Computed values

When Fe5Ti2SiB2 (P4/mbm, #127) is calculated with r²SCAN, the largest spin moment within a sphere is 0.57 μB.

We ran r2SCAN+rVV10 on vacancy-ordered double perovskite cesium hexachlorotechnetate and found that its computed band gap is 2.06 eV.

When C12H20O5 (C2, #5) is calculated with r2SCAN+rVV10, the electrons per atom (filled shells, C 2p) is 2.8, the band centre from the valence band top (filled shells, C 2p) is -4.70 eV, the electrons per atom (filled shells, H 1s) is 0.7, the band centre from the valence band top (filled shells, H 1s) is -4.96 eV, the electrons per atom (filled shells, O 2p) is 4.6 and the band centre from the valence band top (filled shells, O 2p) is -3.78 eV.

We ran r2SCAN + spin-orbit coupling on tetraarsenic pentasulfide (P2_1/m, #11) and found that its valence spin splitting is 0.00 meV, its valence spin splitting coefficient α is 0.00 eV Å, its conduction spin splitting is 0.00 meV and its conduction spin splitting coefficient α is 0.00 eV Å.